r2SCAN+rVV10 with HSE06 band edges gives NaCl-type HoN(100) with a rhombohedral LiCoO2(0001) overlayer (remark: 4f levels left out) a barrier height for holes going from LiCoO2 to HoN of -1.86 eV and a barrier height for electrons going from HoN to LiCoO2 of 1.57 eV.
DFT (r2SCAN) gives 2H-CuScO2 (P63/mmc, No. 194) a crystallographic density D_x of 4.59 g/cc, a ΔE vs. competing phases of 12 meV per atom and a cohesive energy E_c of 5.99 eV/atom.
r2SCAN+rVV10 predicts that Fm-3m HfN(100) on I-42d AgInTe2(001) (remark: this method failed a lab check: work of separation) has a work of separation (WoS) of 1.32 J/m².
DFT (r2SCAN) predicts that Rh2Si on GaAs(001) has a γ_int of 1.17 J/m².
DFT (r2SCAN) predicts that CoSi2 on GaAs(001) has a γ_int of 1.58 J/m².
DFT (r2SCAN) gives a-ZrO2 with a MoW overlayer (remark: a learned potential made the glass) a vacuum work function of the electrode cleaved from the insulator of 4.08 eV and a W_sep (unrelaxed) of 2.90 J/m².
r2SCAN+rVV10 with HSE06 band edges gives hexagonal Re(0001) on a rhombohedral B(10-11) substrate (remark: this method failed a lab check: a barrier's change between two metals on one substrate) an electron injection barrier of 1.33 eV and a hole injection barrier of 0.722 eV.
HSE06 + spin-orbit coupling predicts that the Al0.125Ga0.875As0.25P0.75–GaAsP (P fraction 0.4375) heterointerface, pseudomorphic on GaAs(001) has a barrier height for electrons going from Al0.125Ga0.875As0.25P0.75 to GaAs0.5625P0.4375 of 0.136 eV, a barrier height for holes going from Al0.125Ga0.875As0.25P0.75 to GaAs0.5625P0.4375 of -0.152 eV, a calculated band gap of Al0.125Ga0.875As0.25P0.75 of 1.69 eV and a calculated band gap of GaAs0.5625P0.4375 of 1.67 eV.
r2SCAN+rVV10 predicts that the cubic ZrN(100)/cubic NaF(100) interface, fit 2 (remark: this method failed a lab check: work of separation) has a work of separation (WoS) of 0.366 J/m².
r2SCAN+rVV10 predicts that I4/mmm WSi2(001) on Pnma Ca3AsN(001), fit 4 has a shortest film–substrate distance of 1.69 Å and an interfacial dipole energy of 2.79 eV.
r2SCAN+rVV10 gives P63/mmc Ru(10-10) on Pmmn Cu3Al(100), fit 3 a work of separation (WoS) of 4.42 J/m², a shortest film–substrate distance of 2.52 Å and a Φ(Ru) − Φ(Cu3Al) of 0.0561 eV.
r2SCAN+rVV10 with HSE06 band edges predicts that orthorhombic Ba2ZnAs2(010) with a tetragonal Ba3In2O6(001) overlayer has a barrier height for holes going from Ba3In2O6 to Ba2ZnAs2 of -2.04 eV and a barrier height for electrons going from Ba2ZnAs2 to Ba3In2O6 of -1.04 eV.